Simulation summary

[DFT-PBEsol] ordered PbS0.625Se0.375 in No. 8: K_0 = 57 GPa
[PET-OMat-S (machine-learned potential)] La3NiAl5 intermetallic in No. 189: K_0 = 62 GPa
[PET-OMAD-S (machine-learned potential)] Mg4Y3Cu2 intermetallic in No. 12: K_0 = 45 GPa
[MACE-MPA-0 (machine-learned potential)] Ca3Ir2B in C2/c (remark: doubtful: the cell is unstable against strain in DFT): K_0 = 70 GPa
[DFT-PBEsol] ScHfCu intermetallic in No. 107: K_0 = 96 GPa
[PET-OMAD-S (machine-learned potential)] Na2LaSbTe4 in No. 10: K_0 = 31 GPa
[PET-OMat-S (machine-learned potential)] titanium zinc germanide (Ti2ZnGe3) in No. 38: K_0 = 105 GPa
[PET-MAD-S 1.6 (machine-learned potential)] Zr2TiCu intermetallic in No. 123: K_0 = 100 GPa
[DFT-PBEsol] Hf4GaGeC2 in No. 187: K_0 = 158 GPa
[MACE-MPA-0 (machine-learned potential)] ScAu4 in I4/m: K_0 = 131 GPa
[DFT-PBEsol] Pt2NiAgAl6 intermetallic in No. 156: K_0 = 141 GPa
[PET-OMat-S (machine-learned potential)] VNi2Zn in P4/mmm: K_0 = 168 GPa
[DFT-PBEsol] HfAgGe2 in P4/nmm: K_0 = 125 GPa
[PET-MAD-S 1.6 (machine-learned potential)] zirconium tantalum carbide (ZrTa5C6) in No. 65: K_0 = 247 GPa
[DFT-r2SCAN] Ta3Mo3C5N in P2: K_0 = 338 GPa
[DFT-PBEsol] Bi2S2Se in No. 71: K_0 = 39 GPa
[DFT-PBEsol] CoAl3 intermetallic in No. 164: K_0 = 112 GPa
[PET-MAD-S 1.6 (machine-learned potential)] Ge2CSn3Si2 in Cm: K_0 = 76 GPa
[DFT-PBEsol] Hf2TaC2N in No. 156: K_0 = 283 GPa
[PET-MAD-S 1.6 (machine-learned potential)] TiCu4Al intermetallic in No. 65: K_0 = 140 GPa
[DFT-PBEsol] Ra2ZnBi2 intermetallic in No. 72: K_0 = 30 GPa
[DFT-r2SCAN] hafnium titanium vanadium nitride (Hf4TiVN4) in No. 8: K_0 = 224 GPa
[PET-OMat-S (machine-learned potential)] copper aluminum gallium telluride (Cu3Al2GaTe6) in No. 157: K_0 = 46 GPa
[MEAM (force field)] Pt3Ni4 intermetallic in No. 71: K_0 = 224 GPa
[SevenNet-l3i5+D3(BJ) (machine-learned potential)] Y4Hf3O12 in P-1: K_0 = 167 GPa
[DFT-PBEsol] Ca2TaNb3Ru6 in I4mm: K_0 = 152 GPa
[MACE-MPA-0 (machine-learned potential)] Ga4BP4Sb in No. 160: K_0 = 75 GPa
[PET-OMAD-S (machine-learned potential)] V3SbRh12 in No. 229: K_0 = 248 GPa
[DFT-PBEsol] BaPt2Zn4 intermetallic in No. 136: K_0 = 97 GPa
[DFT-r2SCAN] Hf3Ir3Co3Al2In in No. 44: K_0 = 191 GPa
[MACE-MPA-0 (machine-learned potential)] Ca2MgRh3 intermetallic in No. 194: K_0 = 84 GPa
[PET-OMat-S (machine-learned potential)] Ba4H4Se4I3Br in Cm: K_0 = 14 GPa